First-principles data

formula  space group  theory  calculated band gap [eV]
Ge2SiC  P3m1  r2SCAN  0.0
LiMnCl₆  C2/m, No. 12  HISS  1.5
WTi₅C₄Si₂  P3m1, No. 156  HSE06  0.0
TaPO₅  P4/nmm, No. 129  vdW-DF2  3.9